At the RPBE level, the Nb5Be2Sb(0 0 1) surface (I4/mcm) shows an adsorption energy of H by RPBE of -0.94 eV, an adsorption energy of OH by RPBE of -1.95 eV and an adsorption energy of H less that of OH by RPBE of 1.01 eV.

According to RPBE, Y2Ga7 (P-3m1) has an adsorption energy of H by RPBE of -0.03 eV, an adsorption energy of S by RPBE of -1.22 eV and an adsorption energy of H less that of S by RPBE of 1.19 eV.